DFT results

Crystal, Space group, System, Theory, Remark, Result
Mo2Ir5Pt, Amm2, "neutral Pt-on-Ir antisite (site 3 of 3), 32-atom cell", r2SCAN meta-GGA, -, mean density of states in a window of roughly ±0.4 eV centred on EF 0.738 states/eV per atom
orthorhombic HfZr5FeAs2, "Amm2, No. 38", -, DFT (PBEsol), -, formation energy from the elements -0.73 eV/atom
orthorhombic Mg4La2RhAg, "Amm2, No. 38", "neutral La vacancy (17-fold site), 32-atom supercell, referenced to the pure elements", HSE06 hybrid DFT, doubtful: it includes the strain energy of another functional's geometry, E_f 2.86 eV
monoclinic Si2SSe3, "C2/m, No. 12", -, PBEsol0, -, theoretical E_gap 3.63 eV
(100) tetragonal GaAl4P2As3 surface, "I-4m2, No. 119", t_film = 7.9 Å, HSE06 hybrid DFT, -, "theoretical direct gap Eg,dir 2.313 eV"
InO, I4/mmm, -, HSE06 hybrid DFT, -, theoretical E_gap 1.62 eV
trigonal Pd2Ag7, "P-31m, No. 162", -, DFT (PBEsol), without LO-TO splitting, highest optical phonon frequency at Γ 176 cm-1
monoclinic ZrVSnSe6, "Cm, No. 8", -, N12, -, mean density of states in a window of roughly ±0.2 eV centred on EF 0.512 states/eV per atom; electron spin polarization in an energy window around EF 53.62 %; largest atomic spin magnetic moment 1.036 μ_B
monoclinic Y4SbAsSe2, "P2/m, No. 10", "Sn at the Sb position, 1/4 substitution", r2SCAN meta-GGA, -, substitution energy 0.90 eV
trigonal Ta2NiS4, "P-3m1, No. 164", "nanosheet, 1-layer", DFT-LDA, -, mean density of states in a window of roughly ±0.2 eV centred on EF 0.546 states/eV per atom; largest atomic spin magnetic moment 0.000 μ_B
tetragonal Fe6SnSi, "P4/mmm, No. 123", -, DFT-LDA, -, mean density of states in a window of roughly ±0.4 eV centred on EF 1.052 states/eV per atom; electron spin polarization in an energy window around EF -9.89 %; largest atomic spin magnetic moment 2.537 μ_B
monoclinic Co2Pd3Ni3, "Cm, No. 8", "Cu at the Pd position (next to 4 Co, 5 Ni and 3 Pd), 1/9 substitution", r2SCAN meta-GGA, -, substitution energy 0.13 eV
CmO2, Fm-3m, "(111) surface, 9.3 Å film", PBEsol+SOC, doubtful, workfunction 5.37 eV
monoclinic Sn3Ge7Si2, "C2, No. 5", "neutral Ge antisite on the Si site, 36 atoms/cell", HSE06 hybrid DFT, -, mean density of states in a window of roughly ±0.4 eV centred on EF 0.021 states/eV per atom
Ca2AgIn, -, "thin film exposing the (100) face, ~10 Å slab cut parallel to the {110} planes of the cubic parent structure", HSE06 hybrid DFT, -, theoretical E_gap 0.00 eV
(0001) rhombohedral ZrTi6Ge4 surface, "R-3m, No. 166", t_film = 21.1 Å, WC, -, mean density of states in a window of roughly ±0.2 eV centred on EF 1.087 states/eV per atom
(10-10) hexagonal Mg2Rh surface, "P-62m, No. 189", t_film = 19.4 Å, HSE06 hybrid DFT, doubtful: it includes the strain energy of another functional's geometry, γ_surf 1.20 J m-2
AgSn2TeSe3, R-3m, "neutral Sn-on-Te antisite, 28-atom cell", r2SCAN meta-GGA, -, mean density of states in a window of roughly ±0.4 eV centred on EF 0.301 states/eV per atom
BaZnGa, Pnma, "(010) surface, 9.7 Å film", HSE06 hybrid DFT, -, theoretical E_gap 0.00 eV
GaAl3B2P6, C2, "Si substituting for P (next to 2 Al and 2 B), 1 in 18", r2SCAN+D3(BJ), -, net magnetic moment of the simulation cell (spin only) 1 μ_B; largest atomic spin magnetic moment 0.157 μ_B
tetragonal Fe2Pd9Bi, "P4/mmm, No. 123", "Co at the Pd position (site 4 of 4), 1/18 substitution", SevenNet-l3i5 (machine-learned potential), -, substitution energy 0.60 eV
Ta4CrCo7, P2/m, far pair, DFT (PBEsol), -, mean density of states in a window of roughly ±0.4 eV centred on EF 1.327 states/eV per atom; energy change ΔE on forming the pair from isolated defects -0.034 eV
(110) tetragonal Al2SiTe surface, "I-42d, No. 122", t_film = 14.7 Å, mBEEF, -, ionization potential (IP) 5.38 eV
(110) tetragonal MnRh5In4 surface, "P4/mmm, No. 123", t_film = 4.5 Å, optB88-vdW, -, workfunction 4.48 eV